Calculated properties

ScPb2NbO6 (Pmm2, no. 25), +1.6% uniaxial strain along [010], other dimensions held | TPSS (remark: doubtful) | electron effective mass 0.85 m_e